| crystal | symmetry | system | theory | vacuum work function [eV] |
|---|---|---|---|---|
| Li2CuZn(111) slab | Fm-3m | - | r2SCAN | 3.31 |
| Y2BiO | P4/nmm | (111) surface | r2SCAN | 3.26 |
| Hf2WTe2(001) slab | I4/mmm | - | r²SCAN+rVV10 | 3.88 |
| Ni5CuGe2 | I4/mmm | (112) surface, no spin | r2SCAN | 4.76 |
| PaTaC2(102) slab | Pnma | - | r2SCAN | 2.77 |
| Ti2Cu2P3(10-10) slab | P6_3/mmc | - | r2SCAN | 4.56 |
| YThSi2 | P21/m | (110) surface | r2SCAN | 3.11 |
| WIr6(10-10) slab | P6_3/m | - | r2SCAN | 5.03 |
| La3CoGa2(103) slab | P4/mmm | - | r2SCAN | 3.03 |
| TiWC2(10-12) slab | P6_3/mmc | - | r2SCAN | 4.91 |
| Pd2GaSi(100) slab | P2_1 | - | r2SCAN | 4.50 |
| D022 HfGa3(112) slab | - | - | r2SCAN | 3.98 |